{"formula": "InGaZnO4 (amorphous, clean surface)", "case": "etch step CH2F2(g) → CH2F (on 1 O) + F (on 2 Zn) (CH2F2 breaking its C-F bond), 1.16 nm² cell", "xc": "HSE06-D3(BJ)//r2SCAN+rVV10", "remark": "not checked against measurements; one patch of a glass that a learned potential made", "ΔE_ads prior to reaction (< 0 when bound) [eV]": -0.73, "energy change on forming the product from the separated reactants [eV]": -1.65}
{"formula": "clean wurtzite ZnO(10-10) surface", "case": "ligand transfer O* + SF4 → O-SF3* + F*, which hands F to a top Zn atom (originally bonded to 3 O), 1.34 nm² cell", "xc": "rev-vdW-DF2//r2SCAN+rVV10", "remark": "not checked against measurements", "ΔE_ads before reaction (negative if bound) [eV]": -1.27, "energy of the product relative to the separated reactants [eV]": -1.21}
{"formula": "α-cristobalite SiO2(101) with 4.9 single silanols per nm²", "case": "reaction O-H* + SiH3(NiPr2) → O-SiH3* + HNiPr2 (first ligand exchange), 1.63 nm² cell", "xc": "ωB97M-V//r2SCAN+rVV10 with a CCSD(T) cluster correction", "remark": "not checked against measurements", "adsorption energy of the reactant before it reacts (negative values mean binding) [eV]": -0.82, "overall reaction energy, from separated reactants to separated products [eV]": -0.78, "E_rxn with the gaseous product still adsorbed, relative to the separated reactants [eV]": -1.24, "E_des of the gaseous product [eV]": 0.46}
{"formula": "Si(100)-(2×1), with one Br on each dimer atom", "case": "etch step (*Si)2(*SiBr)SiBr + H(g) → Si-H-Si, with the radical bridging the two atoms whose bond has parted (H• breaking the Si-Si dimer bond), 1.18 nm² cell", "xc": "HSE06-D3(BJ)//r2SCAN+rVV10", "remark": "not checked against measurements", "ΔE_ads before reaction (negative if bound) [eV]": -0.03}
{"formula": "HfF4 (100)", "case": "ligand transfer F* + GeCl4 → Cl* + GeFCl3, which hands Cl to a top Hf atom (originally bonded to 6 F), 1.52 nm² cell", "xc": "r2SCAN+rVV10", "remark": "not checked against measurements", "ΔE_ads before reaction (negative if bound) [eV]": -0.64, "net reaction energy including product desorption, relative to the separated reactants [eV]": 0.31, "energy change from the separated reactants to the products as adsorbed, desorption not included [eV]": -0.41, "desorption energy (E_des) of the gas-phase product [eV]": 0.72}
{"formula": "InF3 (01-12)", "case": "ligand transfer F* + SiCl2(CH3)2 → Cl* + SiFCl(CH3)2, which hands Cl to a top In atom (originally bonded to 6 F), 1.17 nm² cell", "xc": "rev-vdW-DF2//r2SCAN+rVV10", "remark": "not checked against measurements", "ΔE_ads before reaction (negative if bound) [eV]": -0.38, "net reaction energy including product desorption, relative to the separated reactants [eV]": -0.77, "energy change from the separated reactants to the products as adsorbed, desorption not included [eV]": -1.10, "desorption energy (E_des) of the gas-phase product [eV]": 0.32}
{"formula": "clean Si0.5Ge0.5(001)-(2×1) surface, pseudomorphically strained to Si (−2.0% strain)", "case": "reaction SiH2Cl2(g) → SiHCl2* + H* (dissociative adsorption) at the two atoms of one dimer (bare Ge and bare Ge), 2.36 nm² cell", "xc": "HSE06-D3(BJ)//r2SCAN+rVV10", "remark": "not checked against measurements; one random arrangement of the alloy", "adsorption energy of the reactant before it reacts (negative values mean binding) [eV]": -0.53, "E(product) − E(separated reactants) [eV]": -1.79}
{"formula": "GaN(11-20) (clean surface)", "case": "reaction GeH4(g) → GeH3* + H* (dissociative adsorption; GeH3 goes to the Ga atom and H to the N atom) at two bonded surface atoms (bare Ga and bare N), 1.14 nm² cell", "xc": "HSE06-D3(BJ)//r2SCAN+rVV10", "remark": "not checked against measurements", "ΔE_ads of the pre-reaction complex (negative when bound) [eV]": -0.62, "E(product) − E(separated reactants) [eV]": -1.88}
{"formula": "clean m-HfO2(-111)", "case": "ligand transfer O* + MoF6 → O-MoF5* + F*, which hands F to a top Hf atom (originally bonded to 6 O), 1.31 nm² cell", "xc": "HSE06-D3(BJ)//r2SCAN+rVV10", "remark": "not checked against measurements", "ΔE_ads before reaction (negative if bound) [eV]": -2.78, "energy of the product relative to the separated reactants [eV]": -3.05, "reaction energy ΔE = E(product) − E(separated reactants), most favorable site found [eV]": -3.91}
{"formula": "six-coordinated surface site of GaF3(01-12)", "case": "ligand transfer F* + AlCl(CH3)2 → Cl* + AlF(CH3)2, which hands Cl to a top Ga atom (originally bonded to 6 F), 2.01 nm² cell", "xc": "ωB97M-V//r2SCAN+rVV10", "remark": "not checked against measurements", "ΔE_ads before reaction (negative if bound) [eV]": -2.47, "net reaction energy including product desorption, relative to the separated reactants [eV]": -0.48, "energy change from the separated reactants to the products as adsorbed, desorption not included [eV]": -3.04, "desorption energy (E_des) of the gas-phase product [eV]": 2.57}
{"formula": "hydroxylated bixbyite In2O3(111) with 3.4×10¹⁴ cm⁻² bridging OH groups", "case": "reaction O-H* + HfCl4 → O-HfCl3* + HCl (first ligand exchange), 1.78 nm² cell", "xc": "ωB97M-V//r2SCAN+rVV10", "remark": "not checked against measurements", "adsorption energy of the reactant before it reacts (negative values mean binding) [eV]": -2.90, "best-site reaction energy including product desorption, from separated reactants to separated products (best of the sites found) [eV]": -1.32}
{"formula": "Ru (0001) surface, no adsorbates", "case": "etch step CF4(g) → CF3 (on 1 Ru) + F (on 3 Ru) (CF4 breaking its C-F bond), 1.01 nm² cell", "xc": "r2SCAN+rVV10", "remark": "not checked against measurements", "ΔE_ads before reaction (negative if bound) [eV]": -0.24, "energy of the product relative to the separated reactants [eV]": -1.06}
{"formula": "clean Si0.75Ge0.25(001) 2x1", "case": "reaction BH3(g) → BH2* + H* (dissociative adsorption) at the two atoms of one dimer (bare Si and bare Si), 2.41 nm² cell", "xc": "RPBE//r2SCAN+rVV10", "remark": "not checked against measurements; one random arrangement of the alloy", "adsorption energy of the reactant before it reacts (negative values mean binding) [eV]": -1.63, "E(product) − E(separated reactants) [eV]": -1.57}
{"formula": "4H-SiC(0001), with one H on each top Si atom", "case": "reaction Si-H* + Si2Cl6 → Si-Si(SiCl3)Cl2* + HCl (ligand exchange on a hydrogen-ended surface; SiCl3 = trichlorosilyl), 0.98 nm² cell", "xc": "rev-vdW-DF2//r2SCAN+rVV10", "remark": "not checked against measurements; on the hexagonally stacked one of this polytype's two terraces", "ΔE_ads of the pre-reaction complex (negative when bound) [eV]": -0.40, "energy of the separated products relative to the separated reactants [eV]": 1.01, "net energy change for adsorption plus surface reaction, starting from separated reactants and excluding product desorption [eV]": 0.80, "desorption energy E_des of the gaseous product [eV]": 0.21}
{"formula": "hydroxylated α-Al2O3(0001) with 15.3 bridging OH/nm²", "case": "reaction (O)2AlEt* + H2O → (O)2Al(OH)* + C2H6 (co-reactant's ligand exchange; following O-H* + AlEt3 → O-AlEt2* + C2H6 and then O-H* + O-AlEt2* → (O)2AlEt* + C2H6; the grafted Al is bonded to one Al, two O and one OH of the surface), 1.37 nm² cell", "xc": "RPBE//r2SCAN+rVV10", "remark": "not checked against measurements", "adsorption energy of the reactant before it reacts (negative values mean binding) [eV]": -0.27, "overall reaction energy, from separated reactants to separated products [eV]": -0.95, "best-site reaction energy including product desorption, from separated reactants to separated products (best of the sites found) [eV]": -1.49, "E_rxn with the gaseous product still adsorbed, relative to the separated reactants [eV]": -0.81, "E_des of the gaseous product [eV]": -0.14}
{"formula": "hydroxylated β-Ga2O3(010), with 5.8 terminal OH and 5.8 bridging OH per nm²", "case": "reaction O-H* + SnMe4 → O-SnMe3* + CH4 (first ligand exchange), 1.37 nm² cell", "xc": "RPBE//r2SCAN+rVV10", "remark": "not checked against measurements", "adsorption energy of the reactant before it reacts (negative values mean binding) [eV]": 0.57, "overall reaction energy, from separated reactants to separated products [eV]": -0.34, "best-site reaction energy including product desorption, from separated reactants to separated products (best of the sites found) [eV]": -0.43, "E_rxn with the gaseous product still adsorbed, relative to the separated reactants [eV]": -0.04, "E_des of the gaseous product [eV]": -0.30}